DFT results

| Compound | Case | Functional | Remark | Result |
|---|---|---|---|---|
| a-SiO2 slab with 4.1 surface OH per nm² | reaction O-H* + Mo(C6H6)2 → O-Mo(C6H6)(C6H6·H)* at a full inhibitor layer of (dimethylamino)trimethylsilane (bound by SiMe3(NMe2) + H* → SiC3H9* + C2H7N; 2.8 per nm²), 1.45 nm² of surface per supercell | optB88-vdW//r2SCAN+rVV10 | not checked against measurements; a spectator ligand has slipped on or left its metal; a structure isn't fully relaxed; one patch of a glass that a learned potential made; the slab has a lower form | transition-state energy (relative to the separated reactants) 2.56 eV; shift of the transition-state energy by the inhibitor (inhibited less uninhibited surface, each at its best site) 2.98 eV; reaction energy (from the separated reactants to the adsorbed products) 1.27 eV |
| bare W(110) | reaction Hf(NMe2)4 → Hf(NMe2)3* + NMe2* (Hf(NMe2)4 = tetrakis(dimethylamido)hafnium) at a full inhibitor layer of butylamine (bound by BuNH2 → C4H10N* + ½ H2; 6.1 per nm²), less one molecule per cell,, 1.48 nm² cell | optB88-vdW//r2SCAN+rVV10 | not checked against measurements; from a constrained structure, not a true saddle | transition-state energy (relative to the separated reactants) 6.01 eV; activation barrier (from the adsorbed state) 6.83 eV; shift of the transition-state energy by the inhibitor (inhibited less uninhibited surface, each at its best site) 8.97 eV |